{"compound": "amorphous In-Zn oxide (In:Zn = 1:2)", "system": "O atom (bonded to 1 In and 3 Zn; 3.62 Å from the defect) at interstitial H (charge +1; as a hydroxyl; nearest metals Zn at 2.5 Å, Zn at 2.6 Å, Zn at 2.6 Å, Zn at 2.7 Å and Zn at 2.9 Å)", "method": "DFT-r2SCAN", "remark": "not checked against measurements; a learned potential made the glass; without the cell's charged background, about 0.2 eV higher per unit of positive charge; with the core hole its sign may differ", "initial-state O 1s binding-energy shift (relative to its element's mean in the defect-free film) [eV]": 0.14, "initial-state O 1s binding-energy shift (relative to the same atom without the defect) [eV]": 0.11}
{"compound": "amorphous In-Ga-Zn oxide (In:Ga:Zn = 3:2:1)", "system": "O atom (bonded to 2 In and 1 Ga; 3.08 Å from the defect) at an O vacancy holding one H (charge +1; as H on metal; the missing O was bonded to 1 In, 1 Ga and 1 Zn; nearest metals Ga at 1.7 Å, In at 2.0 Å, Zn at 3.2 Å, Ga at 3.2 Å and In at 3.7 Å)", "method": "DFT-r2SCAN", "remark": "not checked against measurements; a learned potential made the glass; includes a lasting rearrangement of the glass; without the cell's charged background, about 0.2 eV higher per unit of positive charge; with the core hole its sign may differ", "initial-state O 1s binding-energy shift (relative to its element's mean in the defect-free film) [eV]": -0.25, "initial-state O 1s binding-energy shift (relative to the same atom without the defect) [eV]": -0.07}
{"compound": "amorphous In-Ga-Zn oxide (In:Ga:Zn = 1:3:2)", "system": "O atom (bonded to 2 Ga and 2 Zn; 2.99 Å from the defect) at an O vacancy with one H 2.1 Å away (charge -1; as H on metal; the missing O was bonded to 1 In, 1 Ga and 1 Zn; the metals nearest to the vacant site are Zn at 1.5 Å, Ga at 1.6 Å, In at 2.4 Å, Ga at 3.1 Å and Zn at 3.3 Å)", "method": "DFT-r2SCAN", "remark": "not checked against measurements; a learned potential made the glass; the structure isn't a minimum in HSE06; metals trap two of the electrons, and in HSE06 such forms are almost never as stable as charge +1; without the cell's charged background, about 0.2 eV higher per unit of positive charge; with the core hole its sign may differ", "initial-state O 1s binding-energy shift (relative to its element's mean in the defect-free film) [eV]": 0.42, "initial-state O 1s binding-energy shift (relative to the same atom without the defect) [eV]": -0.18}
{"compound": "amorphous In-Zn mixed oxide with a molar In-to-Zn ratio of 2:1", "system": "O atom (bonded to 4 In; 3.52 Å from the defect) at an O vacancy holding two H (charge 0; as two H on metals; the missing O was bonded to 4 In; nearest metals In at 1.7 Å, In at 2.4 Å, In at 2.4 Å, In at 2.8 Å and Zn at 3.7 Å)", "method": "DFT-r2SCAN", "remark": "not checked against measurements; a learned potential made the glass; includes a lasting rearrangement of the glass; with the core hole its sign may differ", "initial-state O 1s binding-energy shift (relative to its element's mean in the defect-free film) [eV]": 0.50, "initial-state O 1s binding-energy shift (relative to the same atom without the defect) [eV]": 0.19}
{"compound": "amorphous InGaZnO_x (In/Ga/Zn molar ratio 1/4/1)", "system": "O atom (neighbours Ga at 1.80 Å (which has 4 O), Ga at 1.85 Å (4 O), Ga at 1.93 Å (5 O)), defect-free, quenched sample 7", "method": "DFT-r2SCAN", "remark": "not checked against measurements; a learned potential made the glass", "initial-state O 1s binding-energy shift (relative to its element's mean in the defect-free film) [eV]": 0.52}
{"compound": "amorphous Ga2O3", "system": "O atom (bonded to 3 Ga; 3.73 Å from the defect) at an O vacancy holding one H (charge -1; as H on metal; the missing O was bonded to 3 Ga; nearest metals Ga at 1.7 Å, Ga at 1.9 Å, Ga at 2.1 Å, Ga at 3.1 Å and Ga at 3.3 Å)", "method": "DFT-r2SCAN", "remark": "not checked against measurements; a learned potential made the glass; metals trap two of the electrons; includes a lasting rearrangement of the glass; without the cell's charged background, about 0.2 eV higher per unit of positive charge; with the core hole its sign may differ", "initial-state O 1s binding-energy shift (relative to its element's mean in the defect-free film) [eV]": -0.09, "initial-state O 1s binding-energy shift (relative to the same atom without the defect) [eV]": 0.22}
{"compound": "amorphous In-Ga mixed oxide with a molar In-to-Ga ratio of 1:2", "system": "O atom (bonded to 2 In and 1 Ga; 2.48 Å from the defect) at interstitial H (charge +1; as a hydroxyl; nearest metals Ga at 2.3 Å, Ga at 2.4 Å, In at 2.5 Å, Ga at 3.0 Å and In at 3.0 Å)", "method": "DFT-r2SCAN", "remark": "not checked against measurements; a learned potential made the glass; without the cell's charged background, about 0.2 eV higher per unit of positive charge; with the core hole its sign may differ", "initial-state O 1s binding-energy shift (relative to its element's mean in the defect-free film) [eV]": -0.23, "initial-state O 1s binding-energy shift (relative to the same atom without the defect) [eV]": 0.05}
{"compound": "amorphous InGaZnO_x (In/Ga/Zn molar ratio 1/3/6)", "system": "O atom (bonded to 1 Ga and 3 Zn; to 1 Ga and 2 Zn without the defect; 3.46 Å from the defect) at interstitial H (charge -1; as a hydroxyl; nearest metals Zn at 2.6 Å, Zn at 2.7 Å, Zn at 2.9 Å, Ga at 3.0 Å and In at 3.2 Å)", "method": "DFT-r2SCAN", "remark": "not checked against measurements; a learned potential made the glass; it may ionize in a larger cell; metals trap two of the electrons, and in HSE06 such forms are almost never as stable as charge +1; without the cell's charged background, about 0.2 eV higher per unit of positive charge; with the core hole its sign may differ", "initial-state O 1s binding-energy shift (relative to its element's mean in the defect-free film) [eV]": 0.41, "initial-state O 1s binding-energy shift (relative to the same atom without the defect) [eV]": 0.26}